Calculations on a (100)-oriented surface of tetragonal indium gallium arsenide (InGa₂As₃) (I4̄m2, #119) (t_film = 8.3 Å) with RPBE yield a conduction band minimum below the vacuum level of 3.60 eV.

With HSE06@PBE, we obtain for a sheet of monoclinic tin platinum sulfide (SnPt₂S₆) (C2/m, #12) (2-layer stack) a conduction band minimum below the vacuum level of 4.57 eV.

Calculations on a (112̄0)-oriented surface of LiNbO3-type TaLiO₃ (t_film = 5.1 Å) with DFT-PBE yield a conduction band minimum below the vacuum level of 2.46 eV.

Calculations on a sheet of BiSbSTe2 (R3m) (1 layer) with PBE+D3 yield a conduction band minimum below the vacuum level of 4.29 eV.

With DFT-PBE, we obtain for the (11-20) surface of Mg4SeTe3 (P3m1) (11.3 Å film) a conduction band minimum below the vacuum level of 3.36 eV.

With HSE06@PBE, we obtain for a sheet of monoclinic W₄S₅Se₃ (Cm, #8) (2-layer stack) (remark: doubtful) a conduction band minimum below the vacuum level of 3.05 eV.

Calculations on a (100)-oriented surface of tetragonal zirconium oxide (ZrO₂) (P4₂/nmc, #137) (t_film = 3.6 Å) with DFT-PBE yield a conduction band minimum below the vacuum level of 2.84 eV. Experiment gives ZrO2 (phase not stated) an electron affinity of 2.07 eV.

With DFT-PBE, we obtain for a (001)-oriented surface of rutile TiO₂ (P4₂/mnm, #136) (t_film = 8.9 Å) a conduction band minimum below the vacuum level of 3.89 eV. Experimentally, TiO2 (rutile, P42/mnm) has an electron affinity of 3.9 eV (approximate).

With DFT-PBE, we obtain for a (112̄0)-oriented surface of trigonal indium gallium aluminum arsenide (InGaAlAs₃) (P3m1, #156) (t_film = 8.2 Å) a conduction band minimum below the vacuum level of 3.85 eV.

With DFT-r2SCAN, we obtain for a sheet of tin cadmium oxide (SnCdO₂) (remark: doubtful) a conduction band minimum below the vacuum level of 3.64 eV.

Calculations on a (010)-oriented surface of monoclinic NaOH (t_film = 6.8 Å) with DFT-r2SCAN yield a conduction band minimum below the vacuum level of 1.11 eV.

With DFT-PBE, we obtain for a sheet of Zr4TeS3Se4 (remark: doubtful) a conduction band minimum below the vacuum level of 5.17 eV.